DFT results

tetragonal Ga1 Mg2 O4 in I4/mmm, no. 139 by MACE-MPA-0 (machine-learned potential) (remark: without LO-TO splitting) => highest-frequency Γ mode without LO–TO splitting 705 cm^-1